HfTaGe in I4/mmm, (0 0 1) facet, film 14.6 angstroms in thickness / HISS (remark: doubtful) / work function 3.1 eV
Ca₂AlGeAs in P2₁/m, (0 1 0) facet, film 8.5 angstroms in thickness / r2SCAN+rVV10 / CBM depth below vacuum 3.2 eV